Calculated properties

A C atom (bonded to 1 N at 1.52 Å and 3 Si at 1.96 to 1.98 Å; bonded to the added N; 1.3 Å into the 4H-SiC from the interface at the Si face (0001) of 4H-SiC) at a C dangling bond (backed by three C, a C on a Si site of the top layer) with N in place of the C (charge +1; spin moment 1 μB; 1.1 Å into the 4H-SiC from the interface at the Si face (0001) of 4H-SiC) in a stack of 4H-SiC/SiO₂ heterostructure formed on the polar faces (model no. 4) was studied in hybrid DFT (HSE06) (remark: one small model of the interface), where its ground-state IAO charge of C equals -0.66 e.